First-principles data

formula  system  theory  shortest nonbonded distance from adsorbate O to surface S [Å]  largest change in O-O bond length on adsorption [Å]
O3 adsorbed on a free monolayer of WS2  coverage 0.72 per nm², intact  r2SCAN+rVV10  3.00  0.011